Computed values

HSE06 ΔSCF on r2SCAN geometries gives an O atom (neighbours Zn at 1.93 Å (which has 4 O), Zn at 1.99 Å (4 O), Zn at 2.06 Å (4 O), In at 2.15 Å (6 O); 2.69 Å from the defect) at interstitial H (charge -1; as H on metal; nearest metals Zn at 1.7 Å, Zn at 1.8 Å, In at 2.8 Å, Zn at 2.9 Å and Zn at 3.1 Å) in amorphous indium-zinc oxide (1:1 In:Zn) (remark: not checked against measurements; a learned potential made the glass; usually not the lowest form at this charge; without the cell's charged background, about 0.2 eV higher per unit of positive charge) an oxygen 1s core-level binding energy minus its mean value in the film without defects of -0.03 eV. LAK ΔSCF on r2SCAN geometries predicts that the O atom (of those within 4 Å) whose 1s level changes most at interstitial H (charge -1) in amorphous In-Ga oxide (In:Ga = 3:1) (remark: not checked against measurements; a learned potential made the glass; without the cell's charged background, about 0.2 eV higher per unit of positive charge; some sites aren't minima in HSE06; some sites include a lasting rearrangement of the glass; most sites probably have a lower form) has a mean shift in O 1s core-electron binding energy (ΔCEBE) across 16 sites, measured from the oxygen average in the defect-free film of -0.40 eV, a lowest of 16 site-resolved oxygen 1s binding-energy shifts, with the oxygen mean in the defect-free film taken as zero of -1.03 eV, an O 1s core-level binding energy shift relative to the O average in the defect-free film (maximum over 16 sites) of 0.32 eV, an O 1s core-level shift (CLS) from the mean O 1s binding energy of the defect-free film, averaged over the 5 sites with 2 In and 1 Ga nearest neighbours of -0.34 eV, a mean shift in O 1s core-electron binding energy (ΔCEBE) across the 3 sites whose first coordination shell is 3 In, measured from the O average in the defect-free film of -0.84 eV and a mean shift in O 1s core-electron binding energy (ΔCEBE) across the 4 sites whose first coordination shell is 4 In, measured from the O average in the defect-free film of -0.57 eV. LAK ΔSCF on r2SCAN geometries predicts that an O atom (bonded to 2 Hf at 2.08 to 2.18 Å and 2 W at 2.18 to 2.22 Å; 1.7 Å into the monoclinic HfO2(010) from the electrode's outer plane) in a stack of monoclinic HfO2(010) between W(110) electrodes (remark: atoms' shifts narrowly missed their lab check; one small model of the interface; the shift's zero is unsure by a few tenths of an eV) has an O 1s BE shift (reference: mean peak position in monoclinic HfO$_{2}$(010), 3–5.5 Å from the metal) of 0.28 eV. RPBE ΔSCF on r2SCAN+rVV10 geometries predicts that an O atom (bonded to C and Al, and to Ru of the surface) of intact adsorbed AlMe2(OiPr) on Ru(0001)-(2×2) with 0.25 ML of O in hcp sites (coverage 0.99 per nm²) (remark: not checked against measurements) has a core-level O 1s binding-energy shift (relative to O bonded to C and Al in gaseous AlMe2(OiPr), after adding the adsorbate-free surface's work function) of -0.93 eV.